Simulation summary

compound, theory, remark, result
LiZnP(110)/ThO2(110), r2SCAN+rVV10, -, separation work 1.59 J/m2; shortest distance across the interface 1.93 Å; interface dipole 2.08 eV
YPt2(110)/cubic BN(110), r2SCAN+rVV10, this method failed a lab check: work of separation, separation work 1.56 J/m2
LiNbO3(11-20)/MgF2(100), r2SCAN+rVV10, -, separation work 2.03 J/m2; shortest distance across the interface 1.84 Å; interface dipole -0.457 eV
BaB2Se6(001)/Si(100), r2SCAN+rVV10, -, separation work 0.810 J/m2; shortest distance across the interface 2.30 Å; interface dipole 0.248 eV
Pt(100)/CoSn2(110), r2SCAN+rVV10, -, separation work 3.50 J/m2; shortest distance across the interface 2.60 Å; ΔΦ (Pt relative to CoSn2) 1.39 eV
α-W(110)/MgB2(10-11), r2SCAN+rVV10, -, separation work 4.43 J/m2; shortest distance across the interface 2.25 Å; ΔΦ (W relative to MgB2) 1.43 eV
Ta(110)/Ca3PN(110), r2SCAN+rVV10, this method failed a lab check: work of separation, separation work 1.64 J/m2
"F-43m AlAs(110) on Pm-3m BaSnO3(110), fit 4", r2SCAN+rVV10, -, separation work 1.96 J/m2; shortest distance across the interface 1.74 Å; interface dipole 0.572 eV
"cubic C(100)/Cs2PtCl6(100), coincidence cell 2", r2SCAN+rVV10, -, separation work 0.154 J/m2; shortest distance across the interface 3.49 Å; interface dipole 0.284 eV
"Ti3Al(10-10)/α-W(100), coincidence cell 3", r2SCAN+rVV10, -, separation work 5.19 J/m2; shortest distance across the interface 2.52 Å; ΔΦ (Ti3Al relative to W) -0.802 eV
LaTe(100)/MgCN2(01-12), r2SCAN+rVV10, this method failed a lab check: work of separation, separation work 0.496 J/m2
TiSe2(0001)/CuSbS2(001), r2SCAN+rVV10, this method failed a lab check: work of separation, separation work 0.331 J/m2
Fm-3m Co(100) on Fd-3m MgSc2S4(100), r2SCAN+rVV10, this method failed a lab check: work of separation, separation work 1.41 J/m2
NbAu2(10-10)/Ru(0001), r2SCAN+rVV10, -, separation work 5.12 J/m2; shortest distance across the interface 2.60 Å; ΔΦ (NbAu2 relative to Ru) -1.04 eV
tetragonal ZrO2(100)/cubic CdS(110), r2SCAN+rVV10, -, separation work 0.674 J/m2; shortest distance across the interface 2.24 Å; interface dipole -1.45 eV
Fm-3m Pt(100) on Pnma CaZrO3(010), r2SCAN+rVV10, this method failed a lab check: work of separation, separation work 1.95 J/m2
RbBr(110)/GaAs(110), r2SCAN+rVV10, -, separation work 0.284 J/m2; shortest distance across the interface 2.56 Å; interface dipole -2.14 eV
Fd-3m HfW2(100) on P-3m1 CaI2(0001), r2SCAN+rVV10, this method failed a lab check: work of separation, separation work 0.616 J/m2
"I4/mmm Ba2ZnN2(110) on F-43m InP(110), fit 2", r2SCAN+rVV10, -, separation work 1.10 J/m2; shortest distance across the interface 1.70 Å; interface dipole -2.68 eV
R-3m NiBr2(0001) on P63/mmc WSe2(0001), r2SCAN+rVV10, -, separation work 0.250 J/m2; shortest distance across the interface 3.61 Å; interface dipole 0.134 eV
"Ta4AlC3(0001)/WS2(0001), coincidence cell 2", r2SCAN+rVV10, this method failed a lab check: work of separation, separation work 1.38 J/m2
BeO(10-10)/VS4(11-1), r2SCAN+rVV10, -, separation work 0.317 J/m2; shortest distance across the interface 2.55 Å; interface dipole 0.281 eV
IrSi(011)/Al(100), r2SCAN+rVV10, -, separation work 2.68 J/m2; shortest distance across the interface 2.38 Å; ΔΦ (IrSi relative to Al) 0.512 eV
"Al(100)/BaHfN2(001), coincidence cell 2", r2SCAN+rVV10, this method failed a lab check: work of separation, separation work 0.613 J/m2